Computed values

## SrHfCO (R3m)
PBEsol results
cell volume per atom: 15 Å³ per atom

## HfNb2TiO8 (Pm), +1.2% uniaxial strain along [100]
PBEsol results
cell volume per atom: 12 Å³ per atom